Relaxed structures from a DFT study of Mo on In's site in InAlP2 (P-4m2)

They can include metastable forms and reference structures, such as a clean host or a free molecule. Learned potentials proposed many of the starting structures, and made any amorphous part.

A periodic cell (Al12In11MoP24, charge +3), relaxed in r2SCAN with forces of up to 0.16 eV/Å left:
48
Lattice="-4.0164 -8.0328 -5.6938 4.0164 -8.0328 5.6938 -8.0328 4.0164 5.6938" pbc="T T T"
Al -6.103 -6.061 -2.83
P -2.025 -12.024 -1.556
P -6.021 -8.047 -1.553
P -2.065 -4.067 -1.578
P -6.056 -4.031 -1.584
P -2.026 -8.052 -1.536
In -4.026 -12.019 0.005
In -4.03 -8.037 0.028
In -4.061 -4.046 0.003
Mo -0.021 -0.006 0.011
In -7.994 -4.024 0.06
P -0.024 -14.197 1.427
P 0.009 -1.891 1.411
P -8.012 -6.049 1.546
P -8.029 -1.987 1.536
P -4.03 -2.031 1.538
P -4.027 -10.054 1.596
P 0.014 -10.04 1.576
P -4.001 -6.03 1.562
P 0.022 -6.024 1.565
Al -6.043 -9.961 2.835
Al -9.981 -5.999 2.844
Al -5.999 -6.004 2.844
Al -1.989 -6.004 2.838
Al -10.003 -2.063 2.84
Al -6.03 -2.027 2.839
Al -2.057 -1.986 2.841
Al -2.004 -10.04 2.851
P -1.953 -8.02 4.114
P -6.019 -4.013 4.136
P -1.97 -3.992 4.106
P -6.018 -0.018 4.135
P -5.983 -8.007 4.155
P 2.165 -8.04 4.25
P -6.22 -12.036 4.282
In -8.011 -7.968 5.63
In -3.996 -3.996 5.649
In -8.053 -0.073 5.611
In -3.956 -8.018 5.686
In -8.014 -4.019 5.684
In -4.017 -0.008 5.689
In -0.045 -8.028 5.766
P -4.012 -5.997 7.221
P -3.999 -2.017 7.239
P -0.045 -5.981 7.263
Al -5.994 -6.098 8.515
Al -2.059 -6.082 8.532
Al -5.987 -1.942 8.514

A periodic cell (Al12In11MoP24, charge +1, atomic moments summing to 1.6 μB), relaxed in r2SCAN with forces of up to 0.11 eV/Å left:
48
Lattice="-4.0164 -8.0328 -5.6938 4.0164 -8.0328 5.6938 -8.0328 4.0164 5.6938" pbc="T T T"
Al -6.06 -6.05 -2.851
P -2.019 -12.027 -1.563
P -6.026 -8.042 -1.556
P -6.046 -4.034 -1.574
P -2.041 -4.044 -1.571
P -2.016 -8.042 -1.544
In -4.018 -12.034 0.003
In -4.028 -8.04 0.016
In -8.034 -4.026 0.018
In -4.042 -4.03 -0.003
Mo -0.009 -0.001 0.008
P -0.018 -14.148 1.46
P -8.019 -6.035 1.548
P -8.03 -2.006 1.54
P -4.028 -2.02 1.541
P -0.005 -1.922 1.453
P -4.026 -10.05 1.579
P 0.008 -10.041 1.571
P -4.003 -6.026 1.552
P 0.023 -6.022 1.564
Al -10.02 -6.003 2.829
Al -6.007 -6.019 2.843
Al -1.994 -6.015 2.842
Al -10.03 -2.042 2.831
Al -6.029 -2.021 2.842
Al -2.03 -1.992 2.831
Al -6.044 -10.016 2.858
Al -2.008 -10.044 2.853
P -6.001 -8.019 4.142
P -1.972 -8.026 4.128
P -6.019 -4.019 4.136
P -1.986 -4 4.118
P -6.021 -0.012 4.129
P -6.146 -12.045 4.225
P 2.115 -8.032 4.22
In -8.02 -8.011 5.661
In -3.984 -8.032 5.687
In -0.002 -8.026 5.73
In -8.021 -4.018 5.689
In -4.003 -4.003 5.672
In -8.038 -0.024 5.65
In -4.018 0 5.687
P -4.015 -6.017 7.226
P -4.004 -2.003 7.236
P -0.031 -6 7.258
Al -5.999 -6.051 8.537
Al -2.046 -6.041 8.549
Al -5.989 -1.982 8.539

A periodic cell (Al12In11MoP24, charge -1), relaxed in r2SCAN with forces of up to 0.11 eV/Å left:
48
Lattice="-4.0164 -8.0328 -5.6938 4.0164 -8.0328 5.6938 -8.0328 4.0164 5.6938" pbc="T T T"
Al -6.011 -6.038 -2.874
Al -2.038 -6.036 -2.875
P -2.011 -12.036 -1.577
P -6.029 -8.04 -1.559
P -2.005 -8.038 -1.555
P -6.025 -4.029 -1.569
P -2.016 -4.028 -1.569
In -4.004 -12.055 -0.006
In -0.004 -12.078 0.016
In -4.019 -8.042 -0.002
In 0.002 -8.033 0.003
In -8.063 -4.018 -0.028
In -4.016 -4.011 -0.011
In 0 -3.985 0.011
Mo -0.001 -0.002 0.003
P -0.015 -14.191 1.448
P -0.008 -1.875 1.447
P -8.027 -6.02 1.546
P -4.011 -6.024 1.545
P -4.021 -10.052 1.562
P 0.009 -10.036 1.562
P 0.018 -6.024 1.559
P -8.038 -2.016 1.551
P -4.025 -2.01 1.551
Al -2.002 -10.044 2.844
Al -10.063 -6.015 2.811
Al -6.023 -6.029 2.843
Al -1.996 -6.028 2.841
Al -6.032 -2.009 2.842
Al -1.994 -1.999 2.816
Al -6.035 -10.055 2.875
Al 2.019 -10.02 2.87
P -6.02 -8.027 4.14
P -2.001 -8.033 4.135
P -6.02 -4.02 4.137
P -1.996 -4.01 4.124
P -6.025 -0.004 4.129
P -6.157 -12.045 4.229
P 2.137 -8.027 4.232
In -4.011 -8.039 5.697
In 0.034 -8.029 5.682
In -4.005 -4.012 5.691
In -4.019 0.005 5.688
P -4.016 -6.027 7.241
P -4.007 -2.001 7.241
P -0.016 -6.019 7.255
Al -2.022 -6.005 8.564
Al -6.008 -2.024 8.561

A periodic cell (Al12In11MoP24, charge -1, atomic moments summing to 1.4 μB), relaxed in r2SCAN:
48
Lattice="-4.0164 -8.0328 -5.6938 4.0164 -8.0328 5.6938 -8.0328 4.0164 5.6938" pbc="T T T"
Al -6.003 -6.046 -2.85
Al -2.022 -10.023 -2.839
Al -2.022 -6.036 -2.834
P -1.999 -12.057 -1.571
P -6.02 -4.025 -1.562
P -1.999 -4.005 -1.56
P -6.03 -8.034 -1.533
P -2.002 -8.034 -1.521
In -3.996 -12.061 -0.005
In -0.003 -12.107 0.035
In -4.019 -8.041 0.02
In 0.013 -8.034 0.018
In -8.09 -4.016 -0.047
In -4.008 -4.007 -0.006
In 0.002 -3.951 0.039
P 0.008 -14.201 1.513
P -8.049 -6.011 1.547
P -8.049 -2.017 1.545
P 0.009 -1.854 1.513
P -4.018 -10.06 1.565
P 0.008 -10.045 1.557
P -4.017 -6.02 1.556
P 0.013 -6.02 1.556
P -4.01 -2.001 1.557
Al -6.052 -10.062 2.846
Al -1.998 -10.047 2.843
Al -6.039 -6.029 2.838
Al -1.997 -6.031 2.842
Al -6.035 -2.002 2.83
Al -1.986 -1.986 2.84
P -6.04 -8.04 4.125
P -1.997 -8.038 4.133
P -6.031 -4.015 4.123
P -1.989 -4.015 4.122
P -6.043 0.006 4.123
P -6.173 -12.056 4.174
P 2.138 -8.031 4.171
In -4.022 -8.051 5.673
In 0.055 -8.031 5.666
Mo 4.002 -8.028 5.697
In -4.011 -4.014 5.663
In -4.04 0.018 5.684
P -4.015 -6.031 7.205
P -4.018 -2.003 7.212
P 0.006 -6.027 7.255
Al -5.998 -6.009 8.535
Al -2.028 -6.014 8.529
Al -6.002 -2.024 8.538

A periodic cell (Al12In11MoP24, charge -3), relaxed in r2SCAN:
48
Lattice="-4.0164 -8.0328 -5.6938 4.0164 -8.0328 5.6938 -8.0328 4.0164 5.6938" pbc="T T T"
Mo -4.019 -8.03 -5.685
Al -5.963 -6.045 -2.854
Al -2.042 -10.024 -2.84
Al -2.035 -6.026 -2.835
P -1.989 -12.072 -1.584
P -6.002 -4.02 -1.55
P -1.974 -3.989 -1.562
P -6.03 -8.033 -1.521
P -2.001 -8.028 -1.516
In -8.125 -4.002 -0.086
In -4.015 -8.048 0.025
In 0.005 -8.034 0.03
In -3.983 -3.992 -0.008
In -0.019 -12.146 0.062
In 0.001 -3.908 0.073
P 0.02 -14.251 1.514
P -8.063 -5.994 1.542
P -8.06 -2.023 1.548
P 0.014 -1.8 1.518
P -4.006 -10.072 1.565
P 0.007 -10.047 1.555
P -4.02 -6.015 1.558
P 0.006 -6.019 1.555
P -4.004 -1.99 1.568
Al -6.058 -10.088 2.842
Al -1.991 -10.048 2.848
Al -6.058 -6.033 2.831
Al -2.001 -6.045 2.846
Al -6.043 -1.992 2.823
Al -1.963 -1.979 2.836
P -6.07 -8.05 4.11
P -6.041 -4.015 4.116
P -1.982 -4.024 4.119
P -6.057 0.018 4.117
P -6.224 -12.054 4.165
P -2.018 -8.044 4.15
P 2.194 -8.035 4.185
In 0.089 -8.03 5.638
In -4.055 -8.054 5.67
In -4.012 -4.019 5.655
In 0.038 -4.049 5.686
In -4.053 0.025 5.683
P -4.018 -6.029 7.2
P -4.025 -2.007 7.202
P 0.029 -6.043 7.261
Al -5.993 -5.98 8.545
Al -2.019 -5.99 8.522
Al -6.005 -2.06 8.547

A periodic cell (Al12In11MoP24, charge -3, atomic moments summing to 0.9 μB), relaxed in r2SCAN:
48
Lattice="-4.0164 -8.0328 -5.6938 4.0164 -8.0328 5.6938 -8.0328 4.0164 5.6938" pbc="T T T"
Al -2.055 -10.026 -2.87
Al -5.975 -6.037 -2.875
Al -2.049 -6.02 -2.866
P -1.994 -12.06 -1.583
P -6.008 -4.026 -1.557
P -1.986 -4 -1.56
P -6.028 -8.038 -1.543
P -1.99 -8.025 -1.548
In -8.103 -4.001 -0.055
In -4.002 -8.04 -0.005
In 0.002 -8.034 0.021
In -3.997 -3.996 -0.01
In -0.015 -12.159 0.068
In -0.006 -3.902 0.075
P 0.006 -14.273 1.494
P -4.006 -10.055 1.548
P 0.004 -10.051 1.548
P -8.053 -6.002 1.543
P -0.004 -1.783 1.492
P -4.019 -6.022 1.552
P 0.007 -6.016 1.551
P -8.052 -2.012 1.553
P -4.015 -1.995 1.568
Al -6.038 -10.077 2.848
Al -1.996 -10.052 2.847
Al -6.048 -6.037 2.837
Al -2 -6.043 2.849
Al -6.04 -1.99 2.836
Al -1.968 -1.995 2.817
Al 2.008 -9.999 2.876
Al 2.011 -6.073 2.873
P -6.057 -8.046 4.122
P -2.018 -8.045 4.145
P -6.028 -4.018 4.126
P -1.996 -4.025 4.132
P -6.044 0.015 4.129
P -6.145 -12.041 4.169
P 2.144 -8.036 4.205
Mo -8.011 -12.048 5.667
In -4.042 -8.043 5.682
In 0.083 -8.036 5.658
In -4.006 -4.023 5.685
In 0.031 -4.043 5.686
In -4.032 0.017 5.686
P -4.029 -6.034 7.232
P -4.025 -2.005 7.223
P 0.009 -6.043 7.253
Al -2.014 -5.99 8.541

A periodic cell (Al12In11MoP24, charge -2, atomic moments summing to 0.4 μB), relaxed in r2SCAN:
48
Lattice="-4.0164 -8.0328 -5.6938 4.0164 -8.0328 5.6938 -8.0328 4.0164 5.6938" pbc="T T T"
Al -2.042 -10.033 -2.855
Al -5.984 -6.048 -2.863
Al -2.039 -6.036 -2.851
P -1.997 -12.063 -1.579
P -6.017 -4.03 -1.558
P -1.993 -4.013 -1.563
P -6.029 -8.042 -1.535
P -2 -8.037 -1.531
In -8.1 -4.017 -0.055
In -0.011 -12.13 0.045
In -4.015 -8.049 0.013
In 0.005 -8.04 0.02
In -4 -4.006 -0.009
In 0 -3.941 0.05
Mo -0.001 -0.004 0.001
P 0.004 -14.235 1.491
P -8.05 -6.014 1.547
P -8.051 -2.022 1.549
P 0.004 -1.834 1.491
P -4.011 -10.067 1.561
P 0.008 -10.052 1.555
P -4.017 -6.024 1.554
P 0.012 -6.024 1.555
P -4.012 -2.006 1.563
Al -1.994 -10.053 2.845
Al -6.043 -6.038 2.838
Al -1.996 -6.042 2.843
Al -6.038 -2.004 2.831
Al -1.974 -1.993 2.829
Al -6.046 -10.081 2.853
P -6.047 -8.049 4.124
P -2.004 -8.046 4.141
P -6.031 -4.022 4.125
P -1.99 -4.024 4.123
P -6.045 0.003 4.123
P -6.186 -12.056 4.188
P 2.165 -8.039 4.197
In -4.032 -8.053 5.679
In 0.071 -8.039 5.658
In -4.01 -4.024 5.672
In 0.028 -4.044 5.687
In -4.039 0.011 5.685
P -4.016 -6.037 7.217
P -4.017 -2.01 7.216
P 0.01 -6.04 7.256
Al -2.019 -6.002 8.54
Al -6.004 -5.999 8.551
Al -6.007 -2.049 8.552

A periodic cell (Al12In11MoP24, charge -2, atomic moments summing to 2 μB), relaxed in r2SCAN:
48
Lattice="-4.0164 -8.0328 -5.6938 4.0164 -8.0328 5.6938 -8.0328 4.0164 5.6938" pbc="T T T"
Al -2.042 -10.028 -2.85
Al -5.98 -6.044 -2.864
Al -2.034 -6.026 -2.85
P -1.991 -12.066 -1.572
P -6.003 -4.022 -1.566
P -1.984 -3.999 -1.556
P -6.033 -8.035 -1.535
P -1.991 -8.029 -1.538
In -4.008 -8.038 -0.001
In 0.007 -8.033 0.021
In -8.076 -4.008 -0.049
In -3.997 -4.002 -0.01
In -0.006 -12.156 0.072
In -0.003 -3.903 0.08
P 0.016 -14.269 1.519
P -4.008 -10.052 1.547
P 0.005 -10.049 1.542
P -8.053 -6.007 1.546
P 0.004 -6.015 1.547
P -8.047 -2.013 1.548
P -0.004 -1.791 1.526
P -4.021 -6.022 1.551
P -4.013 -1.999 1.564
Al -6.037 -10.062 2.843
Al -1.995 -10.047 2.842
Al -6.045 -6.033 2.839
Al -2.001 -6.041 2.844
Al -6.038 -1.993 2.839
Al -1.976 -1.992 2.834
Al 2.013 -10.017 2.858
Al 2.013 -6.056 2.858
P -6.1 -12.042 4.146
P -6.055 -8.042 4.126
P -2.019 -8.043 4.139
P -6.03 -4.016 4.126
P -1.996 -4.027 4.129
P -6.05 0.014 4.133
P 2.081 -8.037 4.164
In -4.039 -8.043 5.678
In 0.053 -8.035 5.667
In -4.01 -4.019 5.676
In 0.026 -4.036 5.684
In -4.039 0.015 5.688
P -4.023 -6.03 7.223
P -4.023 -2.006 7.223
P 0.014 -6.035 7.252
Al -2.014 -6.002 8.536
Mo -4.016 -4.017 11.343

A periodic cell (Al12In11MoP24, atomic moments summing to 0.8 μB), relaxed in r2SCAN with forces of up to 0.11 eV/Å left:
48
Lattice="-4.0164 -8.0328 -5.6938 4.0164 -8.0328 5.6938 -8.0328 4.0164 5.6938" pbc="T T T"
Al -6.028 -6.049 -2.874
P -2.013 -12.027 -1.584
P -6.02 -8.04 -1.565
P -2.005 -8.041 -1.559
P -6.016 -4.034 -1.587
P -2.012 -4.035 -1.584
In -4.009 -12.043 -0.012
In -4.016 -8.042 0.001
In -8.031 -4.028 -0.023
In -4.011 -4.021 -0.02
P -0.009 -14.169 1.439
P -0.005 -1.898 1.441
P -8.015 -6.029 1.538
P -3.999 -6.025 1.539
P -8.023 -2.017 1.536
P -4.018 -2.015 1.534
P -4.019 -10.052 1.564
P 0.017 -10.036 1.556
P 0.025 -6.029 1.555
Al -1.997 -10.043 2.837
Al -10.035 -6.003 2.806
Al -6.008 -6.025 2.834
Al -1.991 -6.027 2.836
Al -10.043 -2.034 2.813
Al -6.02 -2.016 2.831
Al -2.006 -1.995 2.817
Al -6.036 -10.037 2.861
P -6.009 -8.022 4.133
P -1.994 -8.034 4.127
P -6.014 -4.02 4.127
P -1.99 -4.007 4.111
P -6.015 -0.012 4.122
P -6.135 -12.048 4.222
P 2.124 -8.025 4.222
In -8.028 -8.034 5.679
In -4.001 -8.038 5.688
In 0.013 -8.025 5.694
In -8.019 -4.019 5.684
In -4.001 -4.008 5.673
In -8.024 0.005 5.678
In -4.013 0 5.681
P -4.008 -6.02 7.228
P -4.003 -2.004 7.233
P -0.02 -6.007 7.25
Al -5.998 -6.022 8.542
Al -5.994 -2.001 8.543
Al -2.03 -6.027 8.553
Mo -4.014 -4.017 11.379

A periodic cell (Al12In11MoP24, atomic moments summing to 2.3 μB), relaxed in r2SCAN:
48
Lattice="-4.0164 -8.0328 -5.6938 4.0164 -8.0328 5.6938 -8.0328 4.0164 5.6938" pbc="T T T"
Al -2.002 -10.024 -2.82
Al -6.028 -6.041 -2.828
Al -2.002 -6.038 -2.818
P -1.996 -12.06 -1.558
P -2.024 -4.009 -1.55
P -6.035 -8.034 -1.528
P -2.003 -8.034 -1.514
P -6.056 -4.022 -1.547
In -3.998 -12.054 0.001
In -4.024 -8.038 0.024
In -8.107 -4.016 -0.013
In -4.037 -4.016 0.006
In -0.004 -3.957 0.001
P 0.003 -10.066 1.549
P 0.013 -6 1.547
P -8.05 -2.008 1.544
P 0.011 -1.884 1.539
P 0.008 -14.17 1.55
P -4.016 -10.056 1.567
P -8.05 -6.017 1.552
P -4.014 -6.023 1.564
P -4.01 -2.002 1.554
Al -2.001 -10.053 2.847
Al -6.05 -10.046 2.829
Al -6.034 -6.023 2.84
Al -1.992 -6.019 2.842
Al -6.036 -2.007 2.829
Al -2.005 -1.988 2.857
P -6.169 -12.057 4.146
P -6.018 -8.042 4.123
P -1.962 -8.035 4.125
P 2.131 -8.041 4.13
P -6.03 -4.013 4.125
P -1.984 -4.011 4.13
P -6.043 0.005 4.119
In -8.016 -8.089 5.696
In -3.992 -8.05 5.662
In 0.066 -8.033 5.684
Mo 3.998 -8.025 5.702
In -8.015 -4.017 5.71
In -4.011 -4.011 5.661
In -4.043 0.019 5.684
P -4.016 -6.033 7.194
P -4.016 -2 7.206
P 0.008 -6.024 7.25
Al -6.001 -6.04 8.512
Al -2.032 -6.03 8.508
Al -5.999 -2.004 8.517

A periodic cell (Al12In11MoP24, charge +2, atomic moments summing to 0.9 μB), relaxed in r2SCAN with forces of up to 0.14 eV/Å left:
48
Lattice="-4.0164 -8.0328 -5.6938 4.0164 -8.0328 5.6938 -8.0328 4.0164 5.6938" pbc="T T T"
Al -6.087 -6.054 -2.841
P -2.021 -12.025 -1.553
P -6.024 -8.048 -1.556
P -2.059 -4.057 -1.571
P -6.067 -4.033 -1.576
P -2.016 -8.047 -1.543
In -4.025 -12.021 0.006
In -4.027 -8.038 0.019
In -8.031 -4.023 0.044
In -4.061 -4.04 0.004
Mo -0.011 -0.003 0.011
P -0.022 -14.19 1.464
P -8.017 -6.041 1.547
P -8.032 -1.993 1.538
P -4.029 -2.026 1.537
P -0.001 -1.891 1.453
P 0.01 -10.052 1.574
P -4.025 -10.045 1.583
P -4.003 -6.03 1.557
P 0.023 -6.017 1.565
Al -10 -6.003 2.838
Al -6.004 -6.01 2.843
Al -1.992 -6.006 2.839
Al -10.016 -2.051 2.837
Al -6.031 -2.019 2.842
Al -2.046 -1.994 2.836
Al -6.038 -9.99 2.851
Al -2.009 -10.046 2.851
P -5.985 -8.011 4.147
P -1.947 -8.025 4.115
P -6.019 -4.013 4.135
P -1.984 -3.997 4.117
P -6.023 -0.013 4.134
P -6.203 -12.039 4.216
P 2.168 -8.041 4.211
In -8.008 -7.994 5.639
In -8.051 -0.044 5.628
In -3.96 -8.026 5.682
In -8.016 -4.02 5.688
In -4.002 -4.001 5.666
In -4.019 -0.003 5.688
In -0.012 -8.024 5.753
P -4.013 -6.012 7.225
P -3.998 -2.009 7.242
P -0.036 -5.99 7.255
Al -5.996 -6.082 8.525
Al -2.049 -6.06 8.542
Al -5.987 -1.957 8.529

A periodic cell (Al24In23MoP48, charge +1, atomic moments summing to 1.6 μB), relaxed in r2SCAN:
96
Lattice="0 8.0328 11.3876 8.0328 -12.0491 0 8.0328 12.0491 0" pbc="T T T"
In 4.023 -4.024 -0.001
In 4.007 0.001 0.018
In 8.031 0.005 0.008
In 12.054 0 0.02
In 4.023 4.023 0.002
In 8.033 4.035 0.001
In 12.045 4.024 0.002
Mo 8.023 12.046 0.013
P 8.032 -10.164 1.476
P 8.033 -6.056 1.542
P 4.021 -2.014 1.545
P 8.032 -2.019 1.541
P 12.042 -2.016 1.547
P 12.044 2.014 1.55
P 8.031 10.155 1.471
P 4.021 2.013 1.55
P 8.033 2.024 1.555
P 4.015 6.024 1.553
P 12.048 6.025 1.555
P 8.03 6.059 1.551
Al 6.024 -6.035 2.84
Al 10.038 -6.036 2.841
Al 6.03 -2.009 2.844
Al 10.031 -2.011 2.845
Al 2.027 1.977 2.846
Al 14.037 1.976 2.844
Al 6.019 6.038 2.847
Al 10.039 6.038 2.847
Al 6.004 10.064 2.84
Al 10.059 10.069 2.839
Al 6.025 2.016 2.856
Al 10.037 2.014 2.857
P 6.025 -4.023 4.13
P 10.042 -4.025 4.133
P 6.022 -0.002 4.141
P 10.041 -0.004 4.141
P 1.996 3.997 4.125
P 6.022 4.033 4.146
P 10.043 4.03 4.145
P 14.069 3.997 4.123
P 6.034 8.054 4.131
P 10.03 8.058 4.126
P 2.015 -0.007 4.165
P 14.05 -0.009 4.161
In 8.031 -4.015 5.68
In 4.035 -0.006 5.716
In 8.032 0.009 5.687
In 12.03 -0.003 5.712
In 4.004 4.016 5.692
In 8.033 4.022 5.697
In 12.06 4.013 5.69
In 4.015 8.04 5.686
In 8.033 8.038 5.695
In 12.05 8.042 5.679
In 8.031 12.047 5.708
In 8.032 16.054 5.686
P 8.031 -6.025 7.226
P 8.034 -2.009 7.231
P 4.013 2.012 7.248
P 8.031 2.009 7.241
P 12.05 2.012 7.248
P 8.03 6.032 7.244
P 12.067 6.041 7.247
P 8.032 14.061 7.246
P 3.992 6.037 7.255
P 3.999 10.027 7.267
P 8.032 10.036 7.251
P 12.066 10.02 7.267
Al 6.054 -1.993 8.548
Al 10.012 -1.995 8.549
Al 6.024 2.013 8.537
Al 10.037 2.014 8.535
Al 1.976 6.01 8.546
Al 6.015 6.024 8.539
Al 10.043 6.025 8.536
Al 14.081 6.012 8.54
Al 6.02 10.043 8.547
Al 10.043 10.043 8.547
Al 6.023 14.054 8.54
Al 10.038 14.052 8.541
P 6.02 0.003 9.838
P 10.051 0.004 9.834
P 2.015 4.012 9.835
P 6.023 4.016 9.831
P 10.043 4.018 9.83
P 14.049 4.017 9.833
P 6.005 8.032 9.835
P 10.059 8.032 9.836
P 10.042 12.049 9.839
P 6.025 12.051 9.837
P 1.874 8.03 9.924
P 14.185 8.033 9.918
In 8.038 -0.016 11.363
In 8.033 4.002 11.38
In 12.041 4.009 11.386
In 8.032 16.079 11.359

A periodic cell (Al24In23MoP48, charge -1), relaxed in r2SCAN:
96
Lattice="0 8.0328 11.3876 8.0328 -12.0491 0 8.0328 12.0491 0" pbc="T T T"
In 8.042 -8.085 0.028
In 8.032 -4.022 0
In 12.056 -4.009 0
In 8.03 0.004 0.002
Mo 16.053 -0.001 0.004
In 4.008 4.01 0
In 8.03 4.028 0.002
In 12.056 4.013 0
In 8.036 8.087 0.026
P 8.03 -10.186 1.456
P 8.03 -6.03 1.547
P 4.016 -2.003 1.55
P 8.033 -2.009 1.55
P 4.012 6.025 1.549
P 12.046 6.027 1.55
P 8.031 10.184 1.456
P 12.05 -2.005 1.551
P 4.013 2.005 1.551
P 8.032 2.016 1.555
P 12.05 2.007 1.551
P 8.026 6.035 1.551
Al 6.024 -6.024 2.846
Al 10.034 -6.025 2.847
Al 6.017 -2.007 2.842
Al 10.045 -2.007 2.844
Al 1.978 1.992 2.818
Al 6.013 2.013 2.846
Al 10.047 2.012 2.845
Al 14.083 1.993 2.821
Al 6.02 6.028 2.847
Al 10.034 6.031 2.846
Al 6.05 10.057 2.82
Al 10.012 10.06 2.814
P 6.024 -4.015 4.142
P 10.039 -4.015 4.143
P 2.012 -0.003 4.148
P 6.024 0.002 4.144
P 10.039 0.002 4.143
P 14.052 0 4.146
P 1.997 4.006 4.128
P 6.02 4.023 4.148
P 10.043 4.021 4.146
P 14.067 4.009 4.129
P 6.027 8.043 4.131
P 10.033 8.049 4.126
In 8.032 -8.025 5.696
In 8.031 -4.017 5.702
In 4.015 -0.004 5.702
In 8.032 -0.005 5.7
In 12.049 -0.003 5.697
In 3.999 4.026 5.696
In 8.032 4.022 5.696
In 12.063 4.022 5.691
In 4.021 8.038 5.692
In 8.031 8.037 5.687
In 12.04 8.041 5.689
In 8.031 12.052 5.688
P 8.031 -6.025 7.245
P 8.033 -2.01 7.247
P 4.016 2.011 7.247
P 8.03 2.012 7.245
P 12.048 2.012 7.243
P 8.029 6.031 7.245
P 12.056 6.033 7.247
P 8.03 10.041 7.244
P 8.03 14.059 7.244
P 3.998 6.035 7.256
P 4.003 10.038 7.255
P 12.059 10.035 7.257
Al 6.021 2.005 8.549
Al 10.039 2.005 8.544
Al 6.014 6.032 8.541
Al 10.042 6.031 8.54
Al 6.018 10.04 8.541
Al 10.041 10.038 8.541
Al 6.022 14.066 8.547
Al 10.037 14.062 8.545
Al 6.038 -2.029 8.573
Al 10.027 -2.035 8.575
Al 14.067 6.049 8.567
Al 1.988 6.051 8.577
P 6.032 0 9.84
P 10.039 0.001 9.832
P 2.002 4.015 9.833
P 6.023 4.021 9.834
P 10.042 4.019 9.833
P 14.062 4.021 9.836
P 6.013 8.036 9.836
P 10.047 8.034 9.838
P 10.041 12.048 9.836
P 6.023 12.05 9.835
P 1.865 8.033 9.937
P 14.187 8.034 9.925
In 4.006 4.025 11.386
In 3.966 8.035 11.367
In 12.092 8.035 11.371

A periodic cell (Al24In23MoP48, charge -2, atomic moments summing to 0.5 μB), relaxed in r2SCAN:
96
Lattice="0 8.0328 11.3876 8.0328 -12.0491 0 8.0328 12.0491 0" pbc="T T T"
In 8.03 -4.021 0.011
In 12.066 -4 0.001
Mo 16.023 -0.009 0.011
In 8.028 4.027 0.007
In 8.037 -8.12 0.053
In 8.033 8.123 0.052
P 8.038 -10.216 1.485
P 8.027 -6.029 1.549
P 4.011 6.024 1.542
P 8.024 6.032 1.549
P 12.043 6.025 1.54
P 8.04 10.208 1.497
P 4 -1.997 1.551
P 8.03 -2.002 1.554
P 12.063 -1.997 1.556
P 4 1.999 1.552
P 8.028 2.009 1.556
P 12.063 2.002 1.554
Al 6.018 -6.017 2.845
Al 10.034 -6.017 2.846
Al 6.005 -2.003 2.839
Al 10.052 -2 2.838
Al 1.963 1.991 2.83
Al 6.004 2.008 2.841
Al 10.053 2.009 2.836
Al 14.103 1.995 2.828
Al 6.018 6.021 2.846
Al 10.033 6.022 2.845
Al 6.068 10.06 2.836
Al 10 10.058 2.834
P 6.019 -4.01 4.14
P 10.045 -4.007 4.137
P 6.019 0.002 4.145
P 10.041 0.007 4.143
P 2.003 4.018 4.13
P 6.019 4.015 4.146
P 10.042 4.014 4.142
P 14.06 4.019 4.131
P 6.022 8.031 4.133
P 10.039 8.031 4.134
P 2.006 -0.002 4.155
P 14.054 0.005 4.156
In 8.032 -8.022 5.689
In 8.033 -4.014 5.691
In 4.003 0 5.706
In 8.031 -0.003 5.697
In 12.054 -0.005 5.702
In 4.003 4.032 5.701
In 8.032 4.021 5.696
In 12.057 4.024 5.696
In 4.021 8.032 5.698
In 8.03 8.031 5.683
In 12.041 8.034 5.701
In 8.032 12.051 5.697
P 8.032 -6.022 7.231
P 8.033 -2.009 7.233
P 8.03 2.014 7.25
P 12.045 2.011 7.248
P 8.029 6.029 7.25
P 8.028 10.034 7.247
P 8.028 14.063 7.248
P 4.015 2.014 7.252
P 4 6.032 7.262
P 12.048 6.026 7.253
P 4.001 10.038 7.256
P 12.052 10.04 7.255
Al 6.014 6.033 8.544
Al 10.04 6.03 8.547
Al 6.015 10.037 8.542
Al 10.039 10.037 8.543
Al 10.018 -2.058 8.573
Al 6.041 -2.041 8.559
Al 6.02 2.002 8.557
Al 10.037 1.997 8.556
Al 1.98 6.073 8.576
Al 14.071 6.061 8.554
Al 6.021 14.072 8.555
Al 10.034 14.073 8.554
P 6.041 -0.007 9.834
P 10.024 -0.013 9.832
P 1.99 4.03 9.835
P 6.025 4.022 9.84
P 10.04 4.018 9.841
P 14.071 4.03 9.835
P 6.008 8.036 9.839
P 10.054 8.034 9.842
P 6.022 12.049 9.837
P 10.038 12.05 9.837
P 1.83 8.034 9.926
P 14.193 8.036 9.876
In 3.996 4.034 11.385
In 3.924 8.035 11.352
In 8.029 8.037 11.382
In 12.13 8.035 11.358
In 3.997 12.035 11.385
In 12.065 12.038 11.383
